Computed values

Within HISS, an O substitutional on N in ordered Sc1.5Al0.5N in P6_3/mmc (1 in 16) is found to have a density of states within about 0.4 eV of the Fermi level of 0.251 states/eV per atom.

Within MS1, LiNaH2Se2 in Pnn2 is found to have a volume of 22 Å³/atom.

PtPdSb2 in P-3m1 was studied in DFT-PBEsol, where its density of states within about 0.4 eV of the Fermi level equals 0.507 states/eV per atom.

A (010)-oriented surface of Mn2La3N5 in Immm (7.5 Å film) was studied in DFT-PBEsol (remark: not the ground state; doubtful), where its largest spin moment on one atom equals 2.477 μB.